compound  space group  case  method  remark  result
Ge3C  P63mc  -  GFN1-xTB (tight binding)  -  density of states within about 0.2 eV of the Fermi level 0.126 states/eV per atom; shear modulus (Hill average) 31.63 GPa; Young's modulus (Hill average) 85.42 GPa; elastic constant C11 124.9 GPa; elastic constant C12 86.39 GPa; elastic constant C13 58.71 GPa
tetragonal IrNi₃Ge₂Si₂  I4mm  -3% uniaxial strain along [110]  GGA-PBEsol  -  density of states within about 0.2 eV of the Fermi level 0.223 states/eV per atom
orthorhombic Al₂Ce₂GeSi  Imm2  +1% uniaxial strain along [001]  GGA-PBE  doubtful  density of states within about 0.2 eV of the Fermi level 2.243 states/eV per atom
monoclinic VTi₂Hf₂Si₃  Pm  +1.5% biaxial strain in the (010) plane  GGA-PBE  -  density of states within about 0.2 eV of the Fermi level 0.683 states/eV per atom; spin polarisation near the Fermi level 1.66 %; largest spin moment on one atom 0.473 μB; energy relative to the unstrained cell 4.350 meV/atom; mean in-plane stress, positive in tension 2.703 GPa
LaAu  Cmcm  -  vdW-DF2  -  density of states within about 0.2 eV of the Fermi level 0.900 states/eV per atom; mean Fermi velocity 4.111 10⁵ m/s
hexagonal AlCaGe  P-6m2  -  GGA-PBEsol  -  density of states within about 0.2 eV of the Fermi level 0.343 states/eV per atom; mean Fermi velocity 6.812 10⁵ m/s
L12 Ni₃Pt  -  -  LDA (VWN)  -  density of states within about 0.2 eV of the Fermi level 1.751 states/eV per atom; mean Fermi velocity 2.428 10⁵ m/s; spin polarisation near the Fermi level -62.03 %; largest spin moment on one atom 0.690 μB
IrPt3Si4  Pm  -  DFT-LDA  -  density of states within about 0.2 eV of the Fermi level 0.240 states/eV per atom
rhombohedral PbGe₉  R3m  -  GFN1-xTB (tight binding)  -  density of states within about 0.2 eV of the Fermi level 0.082 states/eV per atom
orthorhombic Mo₂GeSi₃  Amm2  +1.6% uniaxial strain along [100]  GGA-PBEsol  -  density of states within about 0.2 eV of the Fermi level 0.094 states/eV per atom; energy relative to the unstrained cell 4.392 meV/atom; uniaxial stress, positive in tension 6.456 GPa
W2C  P-31m  -  LAK  -  density of states within about 0.2 eV of the Fermi level 0.550 states/eV per atom
TaNbV  Imma  -1.5% biaxial strain in the (001) plane  GGA-PBE  doubtful: the average over energy may be far from the value at the Fermi level itself, and can even change the other way  density of states within about 0.2 eV of the Fermi level 0.986 states/eV per atom